1. La2NiAlO6 (#123): PET-OMat-S (machine-learned potential) (remark: without LO-TO splitting) top optical phonon 660 cm⁻¹
2. In5GaNAs5 (#8): DFT-PBEsol mean distance from the N site to its 4 nearest neighbours 2.225 Å
3. Cu2Mn2AsSb (#11), ε_[100] = -4.5%, uniaxial: DFT-PBE lattice constant a 6.116 Å, lattice constant b 3.973 Å, lattice constant c 7.898 Å, density 7.505 g/cm³, mean distance to the nearest neighbour 2.529 Å, shortest distance from Sb to its first shell of neighbours 2.636 Å
4. As4N3F3 (C2/m): SevenNet-0 (machine-learned potential) (remark: without LO-TO splitting) top optical phonon 683 cm⁻¹
5. B2 InBi: DFT (LDA) density of states within about 0.2 eV of the Fermi level 0.623 states/eV per atom, mean Fermi velocity 10.83 10⁵ m/s
6. TaNbO5 (#6): PBE0 calculated smallest direct gap 4.503 eV
7. V3Mn3Sn2 (#6): AM05 (remark: doubtful) density of states within about 0.2 eV of the Fermi level 0.842 states/eV per atom, spin polarisation near the Fermi level 6.98 %, largest spin moment on one atom 1.699 μB
8. AgNiAsCl (R3m), -0.8% biaxial strain in the (0001) plane: DFT-PBEsol volume 17.5 Å³ per atom
9. Fe5Ni (R-3m), -0.8% biaxial strain in the (11-20) plane: MACE-MPA-0 (machine-learned potential) volume 13.7 Å³ per atom
10. LuAl3O6 (#146): DFT-PBE lattice constant a 5.040 Å, lattice constant c 13.39 Å, density 5.951 g/cm³, mean distance to the nearest neighbour 1.915 Å, shortest distance from Al to its first shell of neighbours 1.867 Å, longest distance from Al to its first shell of neighbours 2.017 Å
11. Mo3VS5Se3 (#156): PBE+D3(BJ) lattice constant a 3.196 Å, lattice constant c 24.38 Å, density 5.666 g/cm³, mean distance to the nearest neighbour 2.418 Å
12. In7P4As3 (#8), -1.2% (001) biaxial strain: DFT-PBEsol lattice constant a 18.12 Å, lattice constant b 4.165 Å, lattice constant c 10.36 Å, density 5.255 g/cm³, mean distance to the nearest neighbour 2.548 Å, shortest distance from P to its first shell of neighbours 2.531 Å
13. RuNiGe2 (#26): DFT (LDA) volume 13.5 Å³ per atom
14. β-Ge3N4 (#176), ε_[0001] = +1.6%, uniaxial: DFT-r2SCAN volume 12.4 Å³ per atom
15. YMn2O4 (#15), +1% (001) biaxial strain: SevenNet-0 (machine-learned potential) (remark: not the ground state) volume 13.5 Å³ per atom
16. PbZrO3 (#99), under biaxial strain of +2% in the (001) plane, other dimensions fixed: r²SCAN+rVV10 hole mass (harmonic mean over directions) 0.642 m_e